Computed values

* cubic MoPd₁₂ (Im-3, #204): PET-OMat-S (machine-learned potential) ΔHf -0.02 eV/atom
* trigonal AgPd₂Sn₂ (P-3m1, #164): PET-OMat-S (machine-learned potential) G_VRH 23.89 GPa, aggregate Young's modulus Y (VRH) 65.96 GPa, elastic constant C11 116.6 GPa, elastic constant C12 81.47 GPa, elastic constant C13 66.51 GPa, elastic constant C33 174.0 GPa
* trigonal Hf₄S₇Se₃Sn (P3m1, #156), Bi_{Hf} (site 3 of 4), substitution level 1/12: MACE-MPA-0+D3(BJ) (machine-learned potential) substitutional energy 4.56 eV
* monoclinic CoNi₂ (C2/c, #15), (010) face, 11.0 Å thin film: r2SCAN density of states N(E) averaged over approximately EF ± 0.2 eV 1.054 states/eV per atom, spin polarization near EF -69.93 %, largest local magnetic moment (spin contribution) 2.130 μB
* orthorhombic Co₂GaY₂ (Cmmm, #65): r2SCAN (remark: doubtful) average volume per atom 19.4 Å³ per atom
* rhombohedral FeGaSe₈V₃ (R3m, #160), neutral Fe_{V}, 26-site supercell: OFR2 (remark: doubtful: the cells may differ in a second way, such as a distortion that only some of them made, so their differences needn't come from the stated change) density of states N(E) averaged over approximately EF ± 0.4 eV 0.439 states/eV per atom, spin polarization near EF 38.41 %, net spin magnetic moment per cell 12.97 μB, largest local magnetic moment (spin contribution) 2.385 μB
* hexagonal AsClTe (P6₃mc, #186), 2D form, N = 2 layers: mBEEF (remark: doubtful) EA 7.12 eV
* Zn7S4Se3 (R3), Cl substituting for Se, 1 in 6: r2SCAN substitutional energy 1.68 eV